Computed values

compound	system	theory	remark	result
third transition state in the aqueous cleavage of the Si-O bond of Si(OH)3-OH by HF with acetic acid	3 further explicit waters, etchant at 1 mol/L, its parts already together, associative path; at this point: Si-O breaks	ωB97M-V/SMD//B3LYP-D4	-	Si(central)–O(leaving) Wiberg index 0.24; central Si atomic charge (IAO) 1.95 e; charge of the departing O atom in the intrinsic atomic orbital basis -0.76 e
Pca2_1 HfO2 (011) slab in vacuum (8 cation layers)	c as the polar axis, uptake of 1 H2O per surface in a 37 Å² cell	r2SCAN+rVV10	not checked against measurements; rough	energy of an S = 1 state with respect to the S = 0 state 4.9 eV
H-covered InP(001), 2×2 reconstructed	reaction InCH3(g) + H* → InH(CH3)* (insertion in a surface bond) at a surface P atom, one hydrogen atom per dimer, 1.39 nm² surface cell	HSE06-D3(BJ)//r2SCAN+rVV10	not checked against measurements	pre-reaction adsorption energy, negative when bound -0.95 eV; overall reaction energy, from the separated reactants to the product -1.33 eV
gaseous CHFI	name: fluoroiodomethyl radical	binary-encounter-Bethe (BEB) theory on Hartree-Fock orbitals with an ωB97M-V threshold	not checked against measurements	electron-impact ionization rate constant (Maxwellian EEDF, T_e = 2 eV) 3.5e-16 m³/s; electron-impact ionization rate constant (Maxwellian EEDF, T_e = 3 eV) 2.4e-15 m³/s; electron-impact ionization rate constant (Maxwellian EEDF, T_e = 5 eV) 1.4e-14 m³/s; electron-impact ionization rate constant (Maxwellian EEDF, T_e = 10 eV) 6.1e-14 m³/s